Calculated properties

## C8H11ClCuN2O3S in P-1
r2SCAN+rVV10 results
electron effective mass m*: 29.00 m_0

## La3InSe6 in Cmc21
r2SCAN+rVV10 results
electron effective mass m*: 0.97 m_0

## Cd<sub>2</sub>SbP<sub>2</sub>I in C2/c, no. 15
r2SCAN+rVV10 results
electron effective mass m*: 0.38 m_0

## K<sub>3</sub>Tb<sub>2</sub>BiTe<sub>6</sub> in C2/m, no. 12
r2SCAN+rVV10 results
electron effective mass m*: 0.98 m_0